Simulation summary

Within DD-RSH-CAM, a P-on-Mg substitution (PMg) in rutile magnesium fluoride is found to have a shortest P–F bond length, q = -1 of 2.07 Å, a distance of the P atom from the lattice site, charge -1 of 0.04 Å, a shortest P–F bond length, q = -2 of 1.63 Å, a distance of the P atom from the lattice site, charge -2 of 1.29 Å, a shortest P–F bond length, q = -3 of 1.74 Å and a distance of the P atom from the lattice site, charge -3 of 1.38 Å.
P at an interstitial site (P_{i}) in fluorite calcium fluoride was studied in DD-RSH-CAM (remark: this charge state isn't settled), where its shortest P–F bond length, q = +5 equals 1.56 Å, its shortest P–F bond length, q = +3 equals 1.59 Å, its shortest P–F bond length, q = +1 equals 1.95 Å, its shortest P–F bond length, q = 0 equals 1.84 Å, its shortest P–F bond length, q = -1 equals 1.74 Å and its shortest P–Ca bond length, q = -3 equals 2.48 Å.